DFT results

## vacuum-separated Hf0.5Zr0.5O2 (110) slab containing 12 cation layers and constructed from the monoclinic structure (space group P21/c), alternately stacked hafnium and zirconium planes, uncoated
r²SCAN+rVV10 results
remark: this method missed its lab check
relative change in interlayer spacing from the bulk value for cation layers 1 and 2 (layer 1 at the face with the higher vacuum level): -16.5 %
relative change in interlayer spacing from the bulk value for cation layers 2 and 3 (layer 1 at the face with the higher vacuum level): 7.2 %
relative change in interlayer spacing from the bulk value for cation layers 3 and 4 (layer 1 at the face with the higher vacuum level): -4.4 %
relative change in interlayer spacing from the bulk value for cation layers 4 and 5 (layer 1 at the face with the higher vacuum level): 1.6 %
relative change in interlayer spacing from the bulk value for cation layers 5 and 6 (layer 1 at the face with the higher vacuum level): -1.2 %
relative change in interlayer spacing from the bulk value for cation layers 6 and 7 (layer 1 at the face with the higher vacuum level): 0.7 %

## freestanding HfO2 membrane with (111) faces and 5 cation layers, derived from the cubic Fm-3m polymorph, in-plane lattice relaxed, with areas as cut, bare, held to its symmetry
r²SCAN+rVV10 results
remark: this method missed its lab check; keeps its phase only while its symmetry is held
relative change in interlayer spacing from the bulk value for cation layers 1 and 2 (layer 1 at the surface, mean of the two faces): 1.6 %
relative change in interlayer spacing from the bulk value for cation layers 2 and 3 (layer 1 at the surface, mean of the two faces): 3.3 %

## slab model of the tetragonal ZrO2 (101) surface (P42/nmc, free-standing, 5 cation layers), indexing cell 3.6 Å × 3.6 Å × 5.2 Å, O-to-NH substitution density of 2 per 45 Å² per side
r²SCAN+rVV10 results
remark: not checked against measurements
relative change in interlayer spacing from the bulk value for cation layers 1 and 2 (layer 1 at the surface, mean of the two faces): -1.4 %
relative change in interlayer spacing from the bulk value for cation layers 2 and 3 (layer 1 at the surface, mean of the two faces): -0.3 %

## a free-standing (112) film of 3 cation layers cut from anatase (I41/amd) TiO2, bare
r²SCAN+rVV10 results
remark: this method missed its lab check
relative change in interlayer spacing from the bulk value for cation layers 1 and 2 (layer 1 at the surface, mean of the two faces): -2.8 %

## free-standing α-Al2O3 in the corundum structure (R-3c, (10-10) slab, thickness = 12 cation layers), top and bottom surfaces each with 9 H2O added per 62 Å², Miller indices of the 4.8 × 4.8 × 13.0 Å cell
r²SCAN+rVV10 results
remark: not checked against measurements
relative change in interlayer spacing from the bulk value for cation layers 1 and 2 (layer 1 at the surface, mean of the two faces): 2.7 %
relative change in interlayer spacing from the bulk value for cation layers 2 and 3 (layer 1 at the surface, mean of the two faces): -1.4 %
relative change in interlayer spacing from the bulk value for cation layers 3 and 4 (layer 1 at the surface, mean of the two faces): 0.9 %
relative change in interlayer spacing from the bulk value for cation layers 4 and 5 (layer 1 at the surface, mean of the two faces): -0.5 %
relative change in interlayer spacing from the bulk value for cation layers 5 and 6 (layer 1 at the surface, mean of the two faces): 0.3 %
relative change in interlayer spacing from the bulk value for cation layers 6 and 7 (layer 1 at the surface, mean of the two faces): -0.2 %